- YNiIn [P-62m], (10-10) surface, 19.1 Å film: HSE06 hybrid DFT (remark: doubtful: it includes the strain energy of another functional's geometry) surface energy per unit area 1.46 J m⁻²
- Y$_2$Rh$_2$In [Immm, No. 71], (010) face, 5.8 Å film: HSE06 hybrid DFT (remark: doubtful: it includes the strain energy of another functional's geometry) surface energy per unit area 1.43 J m⁻²
- scheelite-type LuVO4 [I41/a], Ti substituting for V, 1 in 4: DFT (PBEsol) net μ$_{spin}$ per cell 1 μB, maximum site-projected spin moment 0.125 μB
- Cs$_3$IrH$_6$ [Fm-3m, No. 225]: r2SCAN+D3(BJ)+SOC (remark: doubtful) directional harmonic mean hole mass ⟨1/m$_h$*⟩⁻¹ 8.663 m_0
- TiMo$_3$ [Fm-3m, No. 225]: HSE06 hybrid DFT average DOS within approximately ±0.4 eV of the Fermi level 0.687 states/eV per atom
- Ge2SnF8 [C2/m], H substituting for F (site 3 of 3), 1 in 24: HSE06 hybrid DFT (remark: doubtful: it includes the strain energy of another functional's geometry) energy of substitution 3.46 eV
- SrPtSb [P-6m2, No. 187], point defect H$_\text{i}$ (q = 0), 24-atom cell, from the pure elements: DFT (PBEsol) defect formation energy -0.18 eV
- ordered Sr$_{0.5}$Ca$_{0.5}$PtSi$_{0.5}$Ge$_{2.5}$ [Amm2, No. 38]: r2SCAN-L (remark: doubtful: it includes the strain energy of another functional's geometry) enthalpy of mixing ΔH$_{mix}$ from the Amm2 end members Sr$_2$Pt$_2$SiGe$_5$ and Ca$_2$Pt$_2$SiGe$_5$ 0.565 meV/atom